Computed values

With vdW-DF-cx, we obtain for VN (space group P-62m) an average DOS within approximately ±0.2 eV of the Fermi level of 0.281 states/eV per atom.